First-principles data

Hf<sub>2</sub>Zr<sub>2</sub>Se<sub>7</sub>Te (space group Pm, no. 6)
functional: r²SCAN+D3(BJ)
atomic volume: 26.1 Å^3/atom